DFT results

the gas-phase reaction TiCl4(PMe3) → TiCl4 + PMe3; a collision-limit estimate on ωB97M-V//PBE0-D3(BJ) (remark: not checked against measurements); log10 of an upper bound on the high-pressure rate constant in s⁻¹ (200 °C): 9.7; log10 of an upper bound on the high-pressure rate constant in s⁻¹ (300 °C): 11.2; log10 of an upper bound on the high-pressure rate constant in s⁻¹ (400 °C): 12.2